Simulation summary

crystal & case & theory & remark & core-level O 1s binding-energy shift (relative to O bonded to C and Hf in gaseous Hf(OMe)4, after adding the adsorbate-free surface's work function) [eV] \\
\hline
(2×2)-O/Ru(0001) (0.25 ML, hcp hollow) & O atom (bonded to C and Hf, and to Ru of the surface; one of 2 alike) of intact adsorbed Hf(OMe)4, coverage 0.99 per nm² & RPBE ΔSCF on r2SCAN+rVV10 geometries & not checked against measurements & -0.86 \\